Simulation summary

| compound | space group | case | theory | remark | ΔE_sub [eV] |
|---|---|---|---|---|---|
| triclinic CaGe2O5 | - | Re on the Ge site (site 1 of 3), 1/8 substitution | hybrid DFT (HSE06) | - | 1.12 |
| Ba3FeN3 | No. 176 | Cl on the N site, 1/12 substitution | TM | doubtful: it includes the strain energy of another functional's geometry | -0.80 |